DFT results

Formula  Theory  Remark  Length of the Ti–N bond in the adsorbed state [angstrom]  Length of the N–H bond in the adsorbed state [angstrom]
Ti(NH2)(HI)I3 on N/Ti-terminated TiN(100)  rev-vdW-DF2  a pose with a barely broken bond is lower; some starts fell apart, so it may be short-lived  2.04  1.03